DFT results

r²SCAN+rVV10 with HSE06 band edges gives the TiN(100)/1L-PtS2 contact (remark: this method failed a lab check: a barrier's change between two contacts, against spectra) an electron barrier of 0.649 eV and a hole barrier of 2.00 eV.
r²SCAN+rVV10 with HSE06 band edges predicts that Pm-3m AuZn(110) on Cmcm YBO3(100) (remark: this method failed a lab check: a barrier's change between two metals on one substrate) has an electron barrier of 3.27 eV and a hole barrier of 3.84 eV.
r²SCAN+rVV10 with HSE06 band edges gives Ag(001) on CaMoO4(001) (scheelite structure) an electron barrier of 0.511 eV.
r²SCAN with HSE06 band edges predicts that a Bi contact to SiGe(110) has an electron barrier of 0.737 eV and a hole barrier of 0.297 eV.
r²SCAN+rVV10 with HSE06 band edges predicts that the Pt3Sn(111)/1L-PtSe2 contact (remark: this method failed a lab check: a barrier's change between two contacts, against spectra) has an electron barrier of 0.941 eV and a hole barrier of 0.800 eV.
r²SCAN+rVV10 with HSE06 band edges predicts that tetragonal Ti2N(110)/X1-La2SiO5(010), coincidence cell 2 (remark: this method failed a lab check: a barrier's change between two metals on one substrate) has an electron barrier of 1.60 eV and a hole barrier of 4.64 eV.
r²SCAN+rVV10 with HSE06 band edges predicts that hcp Os(0001)/rock-salt CdO(100) (remark: this method failed a lab check: a barrier's change between two metals on one substrate) has an electron barrier of -1.07 eV and a hole barrier of 1.95 eV.
r²SCAN+rVV10 with HSE06 band edges gives cubic HfW2(110)/cubic GaN(110) (remark: this method failed a lab check: a barrier's change between two metals on one substrate) an electron barrier of 0.963 eV and a hole barrier of 2.04 eV.
r²SCAN+rVV10 with HSE06 band edges gives the NbS2/1L-MoS2 contact (remark: this method failed a lab check: a barrier's change between two contacts, against spectra) an electron barrier of 1.72 eV and a hole barrier of 0.358 eV.
r²SCAN+rVV10 with HSE06 band edges gives R32 Ni3S2(01-12) on Pm-3m CsCl(110) (remark: this method failed a lab check: a barrier's change between two metals on one substrate) an electron barrier of 2.84 eV and a hole barrier of 3.75 eV.
r²SCAN+rVV10 with HSE06 band edges gives cubic Ca(111)/hexagonal BaAgP(0001), coincidence cell 2 (remark: this method failed a lab check: a barrier's change between two metals on one substrate) an electron barrier of 0.904 eV and a hole barrier of -0.169 eV.
r²SCAN with HSE06 band edges gives a Ti5Ge3 contact to InGaAs2(001) (remark: this method failed a lab check: a barrier's change between two contacts on one III–V crystal; this method failed a lab check: a barrier's change between two nitrides or other such compounds on Si or Ge) an electron barrier of 0.0688 eV and a hole barrier of 0.450 eV.